First-principles data

Sn2HfSiS2Se6 in Cm, monoclinic by rVV10 => alloy formation enthalpy from the P3m1 parent compounds SnHfSSe3 and SnSiSSe3 25.52 meV atom⁻¹